First-principles data

crystal; symmetry; theory; result
La2RhPd3In2; P3m1; DFT (r2SCAN); worst-axis ρ0λ 26.8 ×10⁻¹⁶ Ω m²
Y₂VPt₉; P4/mmm; DFT (r2SCAN); magnetization M 0.00 μ_B/atom
Ag₂CO₃; C2/c; r²SCAN+rVV10; "density of states effective mass for electrons 0.72 m0; 300 K effective density of conduction-band states NC 1.5e+19 per cm³; energy separation to the next conduction band 2.21 eV; mh* 1.3 m0; density-of-states mass md* for holes 4.4 m0; VB effective density of states at room temperature 2.3e+20 per cm³"
C₁₆H₁₆O₂S; P1̄; r²SCAN+rVV10; "m*h (11° off [101̄]) 11 m0; hole effective mass at 20° from the a axis 20 m0"
LiBaP; P6₃/mmc; r²SCAN+rVV10; "ab-plane hole mass 0.64 m0; c-axis hole effective mass 0.53 m0"
HfAu; P4/nmm; DFT (r2SCAN); interstitial electron count per f.u. 0.05
Cs₇Cd₃Br₁₃; I4/mcm; r²SCAN + SOC; "spin splitting of the valence band 0.00 meV; linear-in-k valence-band spin-splitting parameter 0.00 eV Å; spin splitting ΔCB 0.00 meV; coefficient α of the linear-in-k spin splitting in the conduction band 0.00 eV Å"
K2BaCd2Te4; C2/m; r²SCAN+rVV10; computed lowest direct energy gap with spin–orbit effects 1.51 eV
FeSbAs; P21/c; DFT (r2SCAN); "Fe-3d N(EF) per eV per Fe atom 0.31; Sb-5s N(EF) per eV per Sb atom 0.005; Sb-5p N(EF) per eV per Sb atom 0.074; As-4s N(EF) per eV per As atom 0.006; As-4p N(EF) per eV per As atom 0.057"
Sr₅Ge₂P₆; Pbam; r²SCAN+rVV10 shifted to the HSE06 gap; "computed optical absorption onset relative to Eg 0.40 eV; direct absorption onset at α = 10 μm⁻¹ 2.39 eV; direct optical absorption coefficient α at λ = 589 nm 8.3 per μm; ideal PCE at 0.5 μm absorber thickness (direct transitions only) 16.9 %"
MgPd₂Al₂; P4/mbm; DFT (r2SCAN); "bare conduction-electron plasma energy Ep 5.14 eV; lowest bare plasma energy over all polarisations 4.97 eV; lowest plasmon energy 16.09 eV; Q_LSP (−ε′/ε″) at 633 nm 0.14; absorptance averaged over the solar spectrum in the opaque limit 38 %; visible transmittance T_vis at a film thickness of 10 nm 20 %"
C₁₆H₁₂Cl₂O₂S; P1̄; r²SCAN+rVV10; "m*h (20° off [11̄0]) 13 m0; m*h (21° off [110]) 22 m0; hole eff. mass (7° from c) 46 m0"